Simulation summary

## low-cristobalite SiO2(101) (single-silanol coverage: 4.9 nm⁻²), band of the rock of CH3 bonded to Si (mixed with the motion of the slab's own bonds; the 3rd highest in wavenumber of 3 such; one mode per cell) at the reacting site before the step O-SiMe3* + AlCl3 → O-AlCl2* + SiMe3Cl (earlier: SiMe3(NMe2) binds at O-H and loses NMe2 as HNMe2), 1.6 nm² cell
PBEsol results
remark: such values missed their lab check in r2SCAN+rVV10; less sure, as it couples to atoms that were held
harmonic frequency: 640 1/cm

## gallium phosphide (GaP), nitrogen on the phosphorus site neighboring tellurium on the phosphorus site, charge +1, Cs symmetry, local vibrational mode: the highest of 3, mainly a stretch of Ga-N
r2SCAN results
harmonic vibrational frequency: 517 1/cm
harmonic vibrational frequency (64-site supercell, single k-point): 513 1/cm
harmonic wavenumber after ¹⁴N → ¹⁵N isotopic substitution at the defect N atom: 501 1/cm

## wurtzite GaN [P63mc], Na on Ga's site, charge +1, C3v symmetry, local vibrational mode: the 3rd highest of 3, mostly of atoms other than the defect's Na, in a phonon gap
HSE06 at r²SCAN's lattice results
remark: its lab check passed, but had no case like this; the ground state's spin is unsure
harmonic vibrational frequency: 449 1/cm

## amorphous InGaZnO4 with 6.9 OH per nm², band of the skeletal bend at Si bonded to Cl, two O and Si (mixed with the symmetric Si-Cl stretch of Cl bonded to Si; one mode per cell) at the reacting site after the step O-Si(SiCl3)Cl2* + H2O → O-Si(SiCl3)Cl(OH)* + HCl (earlier: Si2Cl6 binds at O-H and loses Cl as HCl; SiCl3 = trichlorosilyl), 1.2 nm² cell
PBEsol results
remark: such values missed their lab check in r2SCAN+rVV10; one small patch, and a learned potential made the glass; another conformer than in r2SCAN+rVV10; the product may have lower forms
harmonic frequency: 418 1/cm

## hydroxylated α-Al2O3(0001) (15.3 bridging OH/nm²), band of the scissor of CH2 bonded to C and Zn (one mode per cell) at the reacting site after the step O-SiMe3* + ZnEt2 → O-ZnEt* + SiMe3Et (earlier: SiMe3(NMe2) binds at O-H and loses NMe2 as HNMe2), 1.4 nm² cell
rev-vdW-DF2 results
remark: such values missed their lab check in r2SCAN+rVV10; the product may have lower forms
harmonic frequency: 1406 1/cm

## β-Si3N4(0001) with 6.0 NH2 and 6.0 NH per nm², band of the antisymmetric N-H stretch of weakly hydrogen-bonded NH2 bonded to Hf and Si (the lower in wavenumber of 2 such; one mode per cell) at the reacting site after the step N-HfCl2(NH2)* + NH3 → N-HfCl(NH2)2* + HCl (earlier: HfCl4 binds at N-H and loses Cl as HCl, then NH3 replaces the grafted group's Cl with NH2, releasing HCl), 1.5 nm² cell
PBEsol results
remark: such values missed their lab check in r2SCAN+rVV10; the product may have lower forms
harmonic frequency: 3403 1/cm

## alpha-SnO [P4/nmm], vacancy of Sn next to interstitial H, charge -1, C1 but nearly Cs symmetry, local vibrational mode: the 2nd highest of 3, a bend or wag of H across its bond to O
RPBE at r²SCAN's lattice results
harmonic vibrational frequency: 792 1/cm

## otherwise hydrogen-terminated Si(110) surface, band of the Si-H stretch of SiH bonded to three Si (4 modes per cell) beside the reacting site before the step GaCl3(g) → GaCl2* + Cl* (at two bonded surface atoms (bare Si and bare Si)), 1.3 nm² cell
rev-vdW-DF2 results
intensity-weighted ⟨ν̃_harm⟩: 2068 1/cm

## clean Ru(0001), band of the up-and-down vibration of H bonded to three Ru (mixed with the in-plane vibration of H bonded to three Ru; one mode per cell) at the reacting site after the step BH3 → BH2* + H*, 1.0 nm² cell
rev-vdW-DF2 results
remark: such values missed their lab check in r2SCAN+rVV10; the product may have lower forms
harmonic frequency: 1222 1/cm

## zinc-blende AlAs [F-43m], C on As's site, charge -1, Td symmetry, local vibrational mode: the highest of 4, 3-fold degenerate
RPBE at r²SCAN's lattice results
harmonic vibrational frequency (64-site supercell, single k-point): 611 1/cm

## hydroxylated m-ZrO2(001) with 7.5 bridging OH/nm², band of the bend of OH bonded to two Zr (the 2nd highest in wavenumber of 4 such; 3 modes per cell) at the reacting site after the step O-H* + HfCl4 → O-HfCl3* + HCl, 1.1 nm² cell
r²SCAN+rVV10 results
remark: such values missed their lab check in r2SCAN+rVV10; the product may have lower forms
intensity-weighted ⟨ν̃_harm⟩: 739 1/cm
harmonic wavenumber after deuteration (H → D): 575 1/cm

## clean Ir(111), band of the rock of CH3 bonded to Si (the 3rd highest in wavenumber of 3 such; one mode per cell) at the reacting site after the step SiMe3* → SiMe2* + Me* (earlier: SiMe3(NMe2) dissociates at its bond to NMe2), 1.0 nm² cell
r²SCAN+rVV10 results
remark: such values missed their lab check in r2SCAN+rVV10; the product may have lower forms
harmonic frequency: 695 1/cm
harmonic wavenumber after deuteration (H → D): 527 1/cm

## bixbyite indium oxide, magnesium on the indium site neighboring silicon on the indium site, charge 0, C1 symmetry, local vibrational mode: the 2nd highest of 6 found about its light atoms, mainly a stretch of O-Si
RPBE at r²SCAN's lattice results
remark: its lab check passed, but had no case like this; the structure may be metastable in r2SCAN; further local modes may be missing
harmonic vibrational frequency: 733 1/cm

## 4H-silicon carbide, scandium on the silicon site neighboring the oxygen interstitial, 4H polytype, charge +1, C1 but nearly Cs symmetry, local vibrational mode: the 2nd highest of 2, mostly of atoms other than the defect's O
HSE06 at r²SCAN's lattice results
remark: the ground state's spin is unsure; may lie within the host's longitudinal optical band
harmonic vibrational frequency: 976 1/cm

## clean Mo(110), band of the bend of CH bonded to two C and Mo (mixed with the C-C stretch of CH bonded to two C and Mo; the higher in wavenumber of 2 such; one mode per cell) at the reacting site after the step RuCp2 → Ru(C5H5)* + C5H5*, 1.1 nm² cell
rev-vdW-DF2 results
remark: such values missed their lab check in r2SCAN+rVV10; the product may have lower forms
harmonic frequency: 1316 1/cm

## NH2/H-terminated AlN(10-10) (one NH2 on each surface Al, one H on each surface N), band of the bend of NH bonded to three Al (the 2nd highest in wavenumber of 3 such; one mode per cell) at the reacting site after the step N-H* + N-Hf(NH2)3* → (N)2Hf(NH2)2* + NH3 (earlier: HfCl4 binds at N-H and loses Cl as HCl, then NH3 replaces the grafted group's Cl with NH2, releasing HCl (three times)), 0.9 nm² cell
PBEsol results
remark: the product may have lower forms
harmonic frequency: 991 1/cm

## bare Cu(111), band of the rock of CH3 bonded to N (the 2nd highest in wavenumber of 3 such; one mode per cell) at the reacting site after the step SiMe3(NMe2) → SiMe3* + NMe2*, 0.9 nm² cell
rev-vdW-DF2 results
remark: such values missed their lab check in r2SCAN+rVV10; the product may have lower forms
harmonic frequency: 1092 1/cm

## monoclinic hafnium oxide [#14], lanthanum on the hafnium site neighboring the hydrogen interstitial, charge 0, C1 symmetry, local vibrational mode: the highest of 2, mainly a stretch of O-H
RPBE at r²SCAN's lattice results
harmonic vibrational frequency: 3450 1/cm

## clean p(2×2)-reconstructed Ge(100) surface with asymmetric dimers, band of the C-H stretch of CH3 bonded to N (the higher in wavenumber of 2 such; one mode per cell) at the reacting site after the step Hf(NEtMe)4 → Hf(NEtMe)3* + NEtMe*, 1.3 nm² cell
r²SCAN+rVV10 results
remark: the product may have lower forms
harmonic frequency: 2955 1/cm
0→1 transition wavenumber (Morse oscillator estimate): 2818 1/cm
harmonic wavenumber after deuteration (H → D): 2182 1/cm

## HZO (HfZrO4) [#7], lanthanum on the zirconium site neighboring silicon on the hafnium site, polar orthorhombic phase, Hf and Zr in alternate (001) planes, charge -1, C1 symmetry, local vibrational mode: the 3rd highest of 3
RPBE at r²SCAN's lattice results
remark: its lab check passed, but had no case like this; may lie within the host's longitudinal optical band
harmonic vibrational frequency: 783 1/cm

## 2H-tungsten diselenide [#194], molybdenum on the tungsten site neighboring phosphorus on the selenium site, 2H polytype, at the measured lattice, charge 0, Cs symmetry, local vibrational mode: the 3rd highest of 3, mainly a stretch of W-P
r2SCAN results
harmonic vibrational frequency: 355 1/cm

## wurtzite ZnO [P63mc], Mg on Zn's site next to Si on Zn's site, charge +2, Cs symmetry, local vibrational mode: the 2nd highest of 9 found about its light atoms
PBEsol at r²SCAN's lattice results
remark: its lab check passed, but had no case like this; further local modes may be missing
harmonic vibrational frequency: 806 1/cm